Computed values

HSEsol+SOC gives the (101̄1) facet of BaAl₂Ti₂O₈ (space group P3̄) (4.1 Å thick film) a computed Eg (direct) of 5.575 eV.

TM predicts that a substitutional oxygen impurity at the nitrogen site (site 2 of 3) in Ti₄V₂C₃N₃ (space group P3m1) (16.7% O doping) has a DOS near EF (about ±0.4 eV) of 0.457 states/eV per atom.

r²SCAN+D3(BJ) predicts that a neutral Cs vacancy (16-fold site) in Cs2Li4AsSb (space group Pmm2) (32-atom cell, from the pure elements) (remark: doubtful: it includes the strain energy of another functional's geometry) has an energy of formation of 1.97 eV.

rMS-RPBEl gives the (001) surface of Pd3Se4 (space group C2/m) (11.1 Å film) a DOS near EF (about ±0.2 eV) of 0.544 states/eV per atom.

hybrid DFT (HSE06) gives the (010) facet of InGa₄As₄Sb (space group Imm2) (8.3 Å thick film) a mean nearest-neighbour distance of 2.489 Å, a geometric slab thickness excluding atomic radii of 7.337 Å and a shortest interatomic distance d_min of 2.425 Å.

DFT (PBEsol) gives the (112̄0) facet of MgCd₄S₅ (space group R3m) (4.1 Å thick film) a valence band maximum below the vacuum level of 6.08 eV.

AM05 gives a substitutional indium impurity at the magnesium site in MgYAu₂ (space group P6₃/mmc) (1 in every 8 substituted) a DOS near EF (about ±0.4 eV) of 0.534 states/eV per atom.

r²SCAN+D3(BJ) gives a substitutional antimony impurity at the tin site in Cu₂CdSnS₃Se (space group Cm) (1 in every 4 substituted) a substitutional energy of 1.45 eV.

hybrid DFT (HSE06) predicts that the (110) surface of HgF2 (space group Fm-3m) (9.8 Å film) has a mean nearest-neighbour distance of 2.368 Å, a geometric slab thickness excluding atomic radii of 7.908 Å and a shortest interatomic distance d_min of 2.349 Å.

PET-MAD-S 1.6 (machine-learned potential) gives BaScAs (space group P4/nmm) a shear modulus (VRH average) of 10.16 GPa, an E_VRH of 26.85 GPa, a single-crystal elastic constant C11 of 72.39 GPa, a single-crystal elastic constant C12 of 25.30 GPa, a single-crystal elastic constant C13 of 10.22 GPa and a single-crystal elastic constant C33 of 25.27 GPa.

GAM predicts that a neutral platinum monovacancy (site 3 of 3) in La₂Pt₄AlSi₃ (space group C222) (30 atoms per supercell) has a DOS near EF (about ±0.4 eV) of 0.621 states/eV per atom.

hybrid DFT (HSE06) predicts that a substitutional antimony impurity at the zinc site in ilmenite-type zinc metasilicate (1 in every 8 substituted) has a computed largest energy gap near the Fermi level of 3.999 eV and a computed E_LUMO − E_HOMO of 0.000 eV.

DFT (PBEsol) predicts that neutral antisite tungsten on the sodium sublattice in KNaWO₂F₄ (space group P4/nmm) (36 atoms per supercell) has a mean outward NN displacement Δr around the defect of -0.311 Å and a maximum change in position of a host atom of 0.570 Å.

DFT (r2SCAN) predicts that a substitutional copper impurity at the hafnium site in AlB2-type hafnium diboride (space group P6/mmm) (1 in every 8 substituted) has a substitutional energy of 5.12 eV.

BEEF-vdW gives a free-standing 2D crystal of BiSb₂GaSe₆ (space group Cm) (number of layers: 1) (remark: doubtful) a valence band maximum below the vacuum level of 5.79 eV.

DFT (r2SCAN) predicts that the (101) facet of CaNiAgGe (space group P4/nmm) (11.0 Å thick film) has a DOS near EF (about ±0.2 eV) of 0.425 states/eV per atom.